DFT results

formula & symmetry & functional & electron effective mass for density of states calculations [m₀] & valence-band DOS effective mass [m₀] & minimum energy separation to the next conduction band for states near the CBM [eV] & m*e along the lightest axis [m₀] & electron effective mass in the heaviest direction [m₀] & magnitude of the exchange splitting of the conduction band edge [eV] \\
\hline
CdGe2O5 & P-1 & r2SCAN+rVV10 & 0.27 & 7.10 & 3.38 & 0.25 & 0.29 & 0.00 \\
scheelite HfGeO₄ & - & r2SCAN+rVV10 & 2.54 & 10.10 & 0.62 & 0.68 & 2.20 & 0.00 \\